Calculated properties

r²SCAN+SOC run on Nb3Al2 in P4/mbm finished: electronic DOS in a window of about ±0.2 eV centered on the Fermi energy = 0.372 states/eV per atom
r²SCAN+D3(BJ) run on TaPtS2Se2 in Cm, isolated sheet, 1 layer finished: electronic DOS in a window of about ±0.2 eV centered on the Fermi energy = 0.648 states/eV per atom
BEEF-vdW run on Rh3BSn in P4/mbm, (101) surface plane, 10.2 Å film finished: electronic DOS in a window of about ±0.2 eV centered on the Fermi energy = 0.514 states/eV per atom
r2SCAN run on VCr in Imma, (110) surface plane, 3.5 Å film (remark: doubtful) finished: electronic DOS in a window of about ±0.2 eV centered on the Fermi energy = 1.095 states/eV per atom
LDA run on Mg2AuAg in Fm-3m finished: electronic DOS in a window of about ±0.2 eV centered on the Fermi energy = 0.268 states/eV per atom, mean Fermi velocity ⟨vF⟩ = 12.96 10⁵ m/s
r2SCAN run on Sr6Sb3O2, (101)-cut slab, about 15 Å thick (on the ordered crystal's own axes) finished: electronic DOS in a window of about ±0.2 eV centered on the Fermi energy = 0.613 states/eV per atom
r2SCAN run on CsCl-type CaPd in Pm-3m finished: electronic DOS in a window of about ±0.2 eV centered on the Fermi energy = 0.353 states/eV per atom
rev-vdW-DF2 run on Pd2AgSn in Fm-3m, (110) surface plane, 4.5 Å film finished: electronic DOS in a window of about ±0.2 eV centered on the Fermi energy = 0.452 states/eV per atom
MS1 run on SrPtGe in P2_13, (001) surface plane, 13.2 Å film finished: electronic DOS in a window of about ±0.2 eV centered on the Fermi energy = 0.385 states/eV per atom
BEEF-vdW run on PtPdNi2, (11-20)-cut slab, about 8 Å thick finished: electronic DOS in a window of about ±0.2 eV centered on the Fermi energy = 1.521 states/eV per atom, spin polarization ratio near the Fermi energy = -68.80 %, highest spin magnetic moment among all atomic sites = 0.890 Bohr magnetons
PBEsol run on Y2CuTe in Cmcm, (110) surface plane, 7.9 Å film finished: electronic DOS in a window of about ±0.2 eV centered on the Fermi energy = 1.087 states/eV per atom
r²SCAN+SOC run on Mg3RhPt2 in P-3m1, (10-10) surface plane, 7.6 Å film finished: electronic DOS in a window of about ±0.2 eV centered on the Fermi energy = 0.444 states/eV per atom